First-principles data

| Crystal | Space group | System | Theory | Remark | Result |
|---|---|---|---|---|---|
| α-cristobalite silicon dioxide | P4<sub>1</sub>2<sub>1</sub>2 | +1.2% (001) biaxial strain | Vashishta (force field) | - | energy relative to the unstrained structure 0.860 meV atom⁻¹; average in-plane normal stress (+ tensile, − compressive) 0.804 GPa |
| tetragonal IrSrBaO<sub>4</sub> | I4mm | under uniaxial strain of -4.5% in the [100] direction, other dimensions fixed | MACE-MPA-0 (machine-learned potential) | - | energy relative to the unstrained structure 19.96 meV atom⁻¹; applied uniaxial stress (σ > 0 for tension) -10.51 GPa |
| triclinic Ga<sub>5</sub>In<sub>2</sub>As<sub>7</sub> | P1 | +1.2% (100) biaxial strain | DFT-r2SCAN | - | energy relative to the unstrained structure 2.912 meV atom⁻¹; average in-plane normal stress (+ tensile, − compressive) 1.622 GPa |
| trigonal titania (TiO<sub>2</sub>) | P3<sub>1</sub>21 | +3.6% (0001) biaxial strain | MACE-MPA-0 (machine-learned potential) | - | energy relative to the unstrained structure 6.888 meV atom⁻¹; average in-plane normal stress (+ tensile, − compressive) 1.195 GPa |
| monoclinic HgCdCl<sub>2</sub>Br<sub>2</sub> | P2<sub>1</sub>/m | +1.6% uniaxial deformation along [010] | PET-OMat-S+D3(BJ) (machine-learned potential) | doubtful: this method may have relaxed the cell to another structure than the given one | energy relative to the unstrained structure -4.189 meV atom⁻¹; applied uniaxial stress (σ > 0 for tension) 0.113 GPa |
| trigonal ZnCd<sub>2</sub>MgS<sub>4</sub> | P3m1 | +1% (0001) biaxial strain | DFT-PBEsol | - | energy relative to the unstrained structure 1.265 meV atom⁻¹; average in-plane normal stress (+ tensile, − compressive) 1.023 GPa |
| Sr2ZrTiO6 | Fm-3m | +2% biaxial strain in the (111) plane | DFT-PBEsol | - | energy relative to the unstrained structure 9.536 meV atom⁻¹; average in-plane normal stress (+ tensile, − compressive) 6.050 GPa |
| perovskite gadolinium scandate | - | under uniaxial strain of +3% in the [100] direction, other dimensions fixed | PET-OMat-S (machine-learned potential) | - | energy relative to the unstrained structure 10.18 meV atom⁻¹; applied uniaxial stress (σ > 0 for tension) 8.323 GPa |
| tetragonal Ruddlesden-Popper Hf<sub>2</sub>Sr<sub>3</sub>O<sub>7</sub> | - | -0.8% (001) biaxial strain | MACE-MPA-0+D3(BJ) (machine-learned potential) | - | energy relative to the unstrained structure 1.879 meV atom⁻¹; average in-plane normal stress (+ tensile, − compressive) -2.610 GPa |
| 3C-SiC | F-43m | +3.6% uniaxial strain along [110] | MACE-MPA-0 (machine-learned potential) | - | energy relative to the unstrained structure 16.27 meV atom⁻¹; applied uniaxial stress (σ > 0 for tension) 13.59 GPa |
| orthorhombic barium titanium oxide (BaTiO<sub>3</sub>) | Amm2 | +1.2% (001) biaxial strain | rigid-ion Morse (force field) | doubtful | energy relative to the unstrained structure 3.915 meV atom⁻¹; average in-plane normal stress (+ tensile, − compressive) 3.990 GPa |
| monoclinic Nb<sub>4</sub>AsP<sub>3</sub> | C2 | -1% (001) biaxial strain | PET-OMat-S (machine-learned potential) | - | energy relative to the unstrained structure 4.232 meV atom⁻¹; average in-plane normal stress (+ tensile, − compressive) -4.169 GPa |
| tetragonal lead zirconium oxide (PbZrO<sub>3</sub>) | P4mm | +0.75% (001) biaxial strain | DFT (LDA) | - | energy relative to the unstrained structure 1.150 meV atom⁻¹; average in-plane normal stress (+ tensile, − compressive) 1.793 GPa |
| orthorhombic titanium monosilicide (TiSi) | Cmmm | -2.4% (100) biaxial strain | DFT-PBE | doubtful | energy relative to the unstrained structure 9.865 meV atom⁻¹ |
| WMoSe2Te2 | P-6m2 | +2.4% biaxial strain in the (0001) plane, other dimensions held | DFT (LDA) | - | energy relative to the unstrained structure 14.68 meV atom⁻¹; average in-plane normal stress (+ tensile, − compressive) 4.581 GPa |
| trigonal Ta<sub>3</sub>Ti<sub>3</sub>C<sub>4</sub>Si<sub>2</sub> | P3m1 | -0.8% (0001) biaxial strain | PET-OMat-S (machine-learned potential) | - | energy relative to the unstrained structure 1.892 meV atom⁻¹; average in-plane normal stress (+ tensile, − compressive) -3.062 GPa |
| monoclinic InScN<sub>2</sub> | Cm | -2.25% uniaxial deformation along [010] | PET-MAD-S 1.6+D3(BJ) (machine-learned potential) | - | energy relative to the unstrained structure 6.817 meV atom⁻¹; applied uniaxial stress (σ > 0 for tension) -8.288 GPa |
| wurtzite SiGe | P63mc | -3.6% uniaxial strain along [0001], other dimensions held | DFT-r2SCAN | - | energy relative to the unstrained structure 18.88 meV atom⁻¹; applied uniaxial stress (σ > 0 for tension) -8.137 GPa |
| orthorhombic HgZnMg<sub>2</sub>STe<sub>3</sub> | Pmm2 | +1% (001) biaxial strain | MACE-MPA-0 (machine-learned potential) | - | energy relative to the unstrained structure 0.795 meV atom⁻¹; average in-plane normal stress (+ tensile, − compressive) 0.405 GPa |
| tetragonal GeSi<sub>11</sub> | P-4m2 | +3.6% (001) biaxial strain | GFN1-xTB (tight binding) | - | energy relative to the unstrained structure 21.28 meV atom⁻¹; average in-plane normal stress (+ tensile, − compressive) 4.057 GPa |
| trigonal Zn<sub>2</sub>PCl | P3m1 | +1.5% (0001) biaxial strain | PBE+D3(BJ) | - | energy relative to the unstrained structure 3.404 meV atom⁻¹; average in-plane normal stress (+ tensile, − compressive) 1.961 GPa |
| monoclinic AlBN<sub>2</sub> | Cm | +0.8% (100) biaxial strain | PET-MAD-S 1.6 (machine-learned potential) | - | energy relative to the unstrained structure 2.378 meV atom⁻¹; average in-plane normal stress (+ tensile, − compressive) 5.258 GPa |
| alpha-lithium metaaluminate | - | -0.5% uniaxial deformation along [0001] | PET-OMat-S+D3(BJ) (machine-learned potential) | - | energy relative to the unstrained structure 0.183 meV atom⁻¹; applied uniaxial stress (σ > 0 for tension) -1.432 GPa |
| tetragonal Sc<sub>2</sub>YN<sub>3</sub> | I4/mmm | +0.8% (001) biaxial strain | rev-vdW-DF2 | - | energy relative to the unstrained structure 1.916 meV atom⁻¹; average in-plane normal stress (+ tensile, − compressive) 3.040 GPa |